Formula, Space group, Case, Functional, Result
C15 Ni₂Pu, -, -, HSE06 hybrid DFT, calculated bandgap 0.00 eV
Ga₄In₃P₄As₃, R3m, -1.5% (0001) biaxial strain, DFT (PBEsol), atomic volume 22.9 A^3/atom
NiCo₄Ru₂, R3m, -, DFT (PBEsol), D(E) averaged from about 0.2 eV below to about 0.2 eV above E_F 1.382 states/eV per atom; near-E_F spin polarization -26.26 %; largest on-site spin moment 1.659 μ_B
TaWMo2S8, Cm, -, DFT-LDA, D(E) averaged from about 0.4 eV below to about 0.4 eV above E_F 0.271 states/eV per atom